Computed values

Compound	Symmetry	Case	Method	Thermopower at 300 K for a doping level of 1e+18 cm⁻³ [μV K⁻¹]	Thermopower at 300 K for a doping level of 1e+19 cm⁻³ [μV K⁻¹]	Thermopower at 300 K for a doping level of 1e+20 cm⁻³ [μV K⁻¹]	Thermopower at 300 K for a doping level of 1e+21 cm⁻³ [μV K⁻¹]
Ge₄SeS₃	P1̄	n-type conduction	HSE06 + SOC	-575	-378	-193	-49
C₄H₁₄CaN₂O₇	P1̄	n-type conduction	r2SCAN + SOC	-662	-464	-266	-72